DFT results

Within HSE06, Ba3RhO5 (P4/mbm) is found to have a computed E_g (direct) of 1.21 eV. Within r2SCAN+U, V2(PO4)(P2O7) (P-1) is found to have an electron effective mass m_n* (density of states) of 11 m_e, an effective conduction band density of states (300 K) of 8.9e+20 cm⁻³, an energy of the next same-spin conduction band above the lowest conduction band of 0.03 eV, an absolute energy difference between the majority- and minority-spin conduction band edges of 1.01 eV, a hole eff. mass of 18 m_e and a hole density-of-states effective mass of 10 m_e. Within r2SCAN, Mg3Rh4Sn (P4/mmm, No. 123) is found to have a Drude plasma frequency of 5.55 eV, an rms band velocity at the Fermi level of 7.42 ×10⁵ m/s, a resistivity–mean free path product (ρλ) of 12.4 ×10⁻¹⁶ Ω m², a lowest Drude plasma frequency of 5.29 eV, an ω_p,max of 5.67 eV and a resistivity × MFP along the best axis of 11.8 ×10⁻¹⁶ Ω m². Within HSE06, Ca2SeF2 (I4/mmm, No. 139) is found to have a computed energy band gap of 3.67 eV. CaCdF4 (P4/mmm, No. 123) was studied in r2SCAN, where its effective hole mass parallel to the ab plane equals 1.6 m_e and its c-axis hole effective mass equals 8.8 m_e. HfMnFeAl (F-43m, No. 216) was studied in r2SCAN, where its Hf 5d PDOS at E_F (states/eV/Hf atom) equals 0.28, its Mn 3d PDOS at E_F (states/eV/Mn atom) equals 0.20, its Fe 3d PDOS at E_F (states/eV/Fe atom) equals 0.39 and its Al 3p PDOS at E_F (states/eV/Al atom) equals 0.17. Within r2SCAN+U, FeAl(BO3)2 (R-3, No. 148) is found to have an ab-plane effective electron mass of 22 m_e. FrSbTeO6 (Imma, No. 74) was studied in r2SCAN, where its electron effective mass m_n* (density of states) equals 0.27 m_e, its effective conduction band density of states (300 K) equals 3.5e+18 cm⁻³, its E_CB2 − E_CB1 equals 4.38 eV, its hole eff. mass equals 2.7 m_e, its hole density-of-states effective mass equals 5.4 m_e and its N_V (300 K) equals 3.1e+20 cm⁻³. Within r2SCAN+rVV10, Ba3B2S6 (C2/m, No. 12) is found to have a d_NN(B–S) of 1.81 Å and a d_NN(Ba–S) of 3.08 Å. CaAuZnAl2 (Imm2, No. 44) was studied in r2SCAN, where its Fermi-level DOS including spin-orbit effects equals 0.39 per eV per atom. Within r2SCAN, Sc4HfIr5 (P4/mmm, No. 123) is found to have a wavelength of the reflectance dip of 420 nm and a reflectance at the dip of 34 %. Ru2ZnP (Cmcm, No. 63) was studied in r2SCAN, where its real permittivity ε′ at 633 nm equals 7.0 and its ε″(633 nm) equals 16. Within r2SCAN, SrPtAuSn2 (P4/nmm, No. 129) is found to have a width of the energy range where the principal components of Re ε differ in sign of 0.00 eV and an interband ε_2 averaged over 800–2500 nm of 27. Within r2SCAN+rVV10, Cs3Sb2Br9 (P-3m1) is found to have a d_NN(Sb–Br) of 2.67 Å and a d_NN(Cs–Br) of 3.90 Å. Within r2SCAN, Cu11Al9 (C2/m) is found to have an average partial charge on copper by Bader partitioning of -1.23 e and an average partial charge on aluminum by Bader partitioning of 1.50 e. Within r2SCAN, C18H14N2O3S (P-1, No. 2) is found to have a r2SCAN band gap before spin-orbit correction of 2.24 eV.